Computed values

Calculations on Bi2AlGa in I-42d with PBEsol (remark: without LO-TO splitting) yield a highest zone-center phonon of 282 cm⁻¹.
With PBEsol, we obtain for Hg3SSeTe in P3m1 a bulk modulus of 49 GPa.
With r2SCAN, we obtain for CuNi in I41/amd a phonon-limited resistivity at 300 K of 6.5 μΩ cm.
Calculations on K2Cs2SSe in P4mm with AK13 (remark: doubtful) yield an electron effective mass of 0.78 electron masses.